Calculated properties

At the r2SCAN meta-GGA level, Ta substituting for Al at the unstable stacking fault for [001] slip on the (110) plane of cubic RuAl (No. 221) (remark: this method probably overstates the magnetism) shows a Bader charge of Ta (on the site nearest the fault plane) of 1.33 e, a distance from Ta to its nearest atom (on the site nearest the fault plane) of 2.501 Å, a Bader charge of Ta (far from the fault) of 1.43 e and a distance from Ta to its nearest atom (far from the fault) of 2.62 Å.
According to r2SCAN meta-GGA, a single interstitial Ta atom in a-Ru37Ta37N26 (relaxed from the largest voids, site-averaged) (remark: a learned potential made the glass) has a Bader charge of Ta (at rest) of 1.69 e, a Bader volume of Ta (at rest) of 12.3 Å³, a magnetic moment of Ta (at rest) of 0.0 μB and a distance from Ta to its nearest atom (at rest) of 2.07 Å.
According to r2SCAN on r2SCAN+rVV10 geometries, a Ta atom (bonded to 5 F, and to Cu of the surface) of intact adsorbed TaF5 on pristine copper (111) substrate (adsorbate coverage of 1.14 per nm²) has a Bader charge of Ta (ground state) of 3.00 e, a Bader charge of Ta (with the core hole, counting its charge) of 2.65 e and an adsorbate's gain of Bader electrons with the core hole (which overstates the charge transfer) of 1.05.
At the r2SCAN meta-GGA level, a Ta atom (bonded to 6 N at 2.14 to 2.26 Å; 4.4 Å into the electrode from the electrode's outer plane) in a stack of amorphous SiO2 capacitor with TaN(001) electrodes and 4.0 excess O atoms per nm² (remark: one small model of the interface) shows a Bader charge of Ta (ground state) of 1.86 e.
According to r2SCAN on r2SCAN+rVV10 geometries, a surface Ta atom (bonded to 5 N, and to Si of the adsorbate; 0.6 Å below the adsorbate-free surface's top heavy atom) beside reacted SiH2I2 (split into H2ISi (on Ta) and I (on Ta)) on uncovered, distorted (100) face of TaN in its cubic phase (adsorbate coverage of 0.65 per nm²) (remark: the thin slab distorts; the surface is metastable, as it has a lower form; other products may be lower) has a Bader charge of Ta (ground state) of 1.82 e and a Bader charge of Ta (with the core hole, counting its charge) of 1.28 e.
According to r2SCAN meta-GGA, a Ta atom occupying a Ti lattice site (TaTi) in orthorhombic TiSi2 (No. 70) has a Bader charge of Ta of 0.87 e, a magnetic moment of Ta of 0.0 μB, a relaxation volume of 1.2 Å³, a shortest Ta-Si distance of 2.58 Å and a shortest Ta-Ti distance of 3.19 Å.
At the r2SCAN+rVV10 level, lone tantalum atom on a free-standing one-layer InSe membrane with one missing Se atom in the top face (relaxed adsorption geometry, approach from above) shows a Bader charge of Ta of 0.99 e, a Hirshfeld moment of Ta of 0.92 μB, a net spin moment of 1 μB, a shortest Ta-Se distance of 2.46 Å and a shortest Ta-In distance of 2.80 Å.
According to r2SCAN+rVV10, Ta (single atom) / free-standing pristine 1L 1T-SnS2 (relaxed adsorption geometry) has a Bader charge of Ta of 1.63 e, a Hirshfeld moment of Ta of 0.28 μB, a net spin moment of 1 μB, a shortest Ta-S distance of 2.33 Å and a shortest Ta-Sn distance of 2.82 Å.
At the r2SCAN meta-GGA level, a Ta atom (bonded to 6 N at 2.17 to 2.27 Å and 1 Ta at 2.71 Å; 2.3 Å into the electrode from the electrode's outer plane) in a stack of amorphous Al2O3 capacitor with TaN(001) electrodes and 4.8 excess O atoms per nm² (remark: one small model of the interface; the stack has a lower, rebuilt form) shows a Bader charge of Ta (ground state) of 1.76 e.
According to r2SCAN meta-GGA, a single interstitial Ta atom in a-Ta50N32O18 (relaxed from the largest voids, site-averaged) (remark: a learned potential made the glass) has a Bader charge of Ta (at rest) of 1.88 e, a Bader volume of Ta (at rest) of 13.5 Å³, a magnetic moment of Ta (at rest) of 0.0 μB and a distance from Ta to its nearest atom (at rest) of 1.96 Å.
At the r2SCAN meta-GGA level, Ta on Mo's site in MoSi2 (I4/mmm) shows a Bader charge of Ta of 0.79 e, a magnetic moment of Ta of 0.0 μB, a relaxation volume of 3.1 Å³, a shortest Ta-Si distance of 2.62 Å and a shortest Ta-Mo distance of 3.22 Å.
According to r2SCAN+rVV10, one tantalum atom on an unsupported 1H-phase MoTe2 monolayer with one tellurium vacancy on the upper side (relaxed adsorption geometry, approach from above) has a Bader charge of Ta of 0.72 e, a Hirshfeld moment of Ta of 0.07 μB, a net spin moment of 1 μB and a shortest Ta-Mo distance of 2.55 Å.
At the r2SCAN meta-GGA level, Ta migration by the vacancy mechanism in NiAl (Pm-3m) (on Al's site, paired with a vacancy of Al) shows a Bader charge of Ta (at the transition state) of 1.18 e, a magnetic moment of Ta (at the transition state) of 0.0 μB, a relaxation volume (at the transition state) of 6.1 Å³, a shortest Ta-Ni distance (at the transition state) of 2.47 Å and a shortest Ta-Al distance (at the transition state) of 2.84 Å.
According to r2SCAN meta-GGA, a Ta atom occupying a Si lattice site (TaSi) in tetragonal WSi2 (No. 139) has a Bader charge of Ta of 1.06 e, a magnetic moment of Ta of 0.0 μB, a relaxation volume of 9.2 Å³, a shortest Ta-Si distance of 2.64 Å and a shortest Ta-W distance of 2.65 Å.
According to r2SCAN on r2SCAN+rVV10 geometries, a Ta atom (bonded to 5 Cl, and to O of the surface) of intact adsorbed TaCl5 on α-cristobalite SiO2(101) with 2.4 OSiMe3 and 2.4 OH per nm² (coverage 0.61 per nm²) (remark: one of several forms of this termination) has a Bader charge of Ta (ground state) of 2.55 e.
At the r2SCAN on r2SCAN+rVV10 geometries level, a Ta atom (bonded to 5 Cl, and to 3 Rh of the surface) of intact adsorbed TaCl5 on pristine rhodium (111) substrate (adsorbate coverage of 1.01 per nm²) shows a Bader charge of Ta (ground state) of 2.10 e, a Bader charge of Ta (with the core hole, counting its charge) of 1.60 e and an adsorbate's gain of Bader electrons with the core hole (which overstates the charge transfer) of 1.24.